DFT results

* MnP-type nickel germanide, uniaxial strain ε = -1.5% along [100]: PET-OMat-S (machine-learned potential) E_strain 0.565 meV per atom, uniaxial stress (+ tensile, − compressive) -0.883 GPa
* CdHgSe2 (space group P3m1), (11-20) biaxial strain, ε = -4.5%: PBE+D3 E_strain 15.69 meV per atom, mean in-plane normal stress in the tension-positive convention -1.585 GPa
* HfWCSi (space group R3m), uniaxial strain ε = -1% along [1-100]: MACE-MPA-0 (machine-learned potential) E_strain 0.919 meV per atom, uniaxial stress (+ tensile, − compressive) -2.111 GPa
* Cd2InGaO5 (space group P63/mmc), +1.6% biaxial strain in the (10-10) plane, other dimensions held: MACE-MPA-0 (machine-learned potential) E_strain 6.133 meV per atom, mean in-plane normal stress in the tension-positive convention 4.190 GPa
* B1 sodium fluoride, (111) biaxial strain, ε = +1%: PET-OMat-S+D3(BJ) (machine-learned potential) E_strain 0.646 meV per atom, mean in-plane normal stress in the tension-positive convention 0.853 GPa
* V10Sn3Si3 (space group P-62m), -3.6% biaxial strain in the (10-10) plane: DFT (r2SCAN) (remark: doubtful) E_strain 20.77 meV per atom
* InAlPSb (space group R3m), -1% biaxial strain in the (0001) plane: r2SCAN+D3(BJ) E_strain 2.396 meV per atom, mean in-plane normal stress in the tension-positive convention -1.406 GPa
* Zn2SSe (space group P3m1), +3% biaxial strain in (0001), no Poisson relaxation: DFT (PBEsol) E_strain 17.35 meV per atom, mean in-plane normal stress in the tension-positive convention 4.394 GPa
* CoMn (space group R-3m), +1.2% shear deformation between [11-20] and [0001]: PET-OMat-S (machine-learned potential) E_strain 0.607 meV per atom, shear stress 1.522 GPa
* Sn2S3Se, ultrathin sheet, uniaxial Δa/a_0 = +3%, with a the shortest lattice vector: MACE-MPA-0 (machine-learned potential) E_strain 6.172 meV per atom, in-plane uniaxial stress (+ tensile, − compressive) 1.577 N/m
* Mg3Cd5 (space group P3m1), uniaxial strain ε = -3% along [1-100]: DFT (PBEsol) (remark: doubtful) E_strain 1.628 meV per atom
* breathing pyrochlore CuGaCr4S8, uniaxial strain ε = +2% along [111]: MACE-MPA-0 (machine-learned potential) E_strain 2.501 meV per atom, uniaxial stress (+ tensile, − compressive) 2.274 GPa
* Sn4S5Se3 (space group Cm), -0.8% biaxial strain in the (001) plane: DFT (PBEsol) E_strain 1.023 meV per atom, mean in-plane normal stress in the tension-positive convention -0.794 GPa
* tin monoselenide (SnSe), ultrathin sheet, both in-plane lattice constants changed by +0.75%: DFT (LDA) E_strain 1.072 meV per atom, mean in-plane stress (σ_xx + σ_yy)/2 (negative in compression) 0.498 N/m
* greenockite (cadmium sulphide), (0001) biaxial strain, ε = -1.2%: DFT (PBEsol) E_strain 2.442 meV per atom, mean in-plane normal stress in the tension-positive convention -1.175 GPa
* delta-molybdenum mononitride (space group P63mc), +2% biaxial strain in (0001), no Poisson relaxation: MACE-MPA-0 (machine-learned potential) E_strain 16.71 meV per atom, mean in-plane normal stress in the tension-positive convention 12.82 GPa
* Sn2SSe3 (space group Pm), +2.4% uniaxial strain along [001], other dimensions held: PBE+D3(BJ) E_strain 4.317 meV per atom, uniaxial stress (+ tensile, − compressive) 2.441 GPa
* AgPd (space group P3m1), +1.2% biaxial strain in the (11-20) plane: EAM (force field) E_strain 2.460 meV per atom, mean in-plane normal stress in the tension-positive convention 2.064 GPa
* Bi4Te2Se (space group R-3m), uniaxial strain ε = +0.8% along [1-100]: PET-OMAD-S+D3(BJ) (machine-learned potential) E_strain 0.078 meV per atom, uniaxial stress (+ tensile, − compressive) 0.058 GPa
* SnSi2Ge3 (space group Imm2), (001) biaxial strain, ε = -2.4%: MACE-MPA-0 (machine-learned potential) E_strain 7.717 meV per atom, mean in-plane normal stress in the tension-positive convention -2.157 GPa
* Mo2S3Te (space group P3m1), uniaxial strain ε = +1.5% along [0001]: DFT (LDA) E_strain 0.581 meV per atom, uniaxial stress (+ tensile, − compressive) 0.750 GPa
* BiSbTe3 (space group P3m1), uniaxial strain ε = +1.5% along [11-20]: r2SCAN+D3(BJ) E_strain 1.235 meV per atom, uniaxial stress (+ tensile, − compressive) 0.782 GPa
* wurtzite indium(III) arsenide, (0001) biaxial strain, ε = -3%: PET-OMat-S+D3(BJ) (machine-learned potential) E_strain 18.93 meV per atom, mean in-plane normal stress in the tension-positive convention -3.697 GPa
* Zn3Ga (space group Immm), +2% biaxial strain in the (001) plane, other dimensions held: DFT (PBE) (remark: doubtful) E_strain 5.217 meV per atom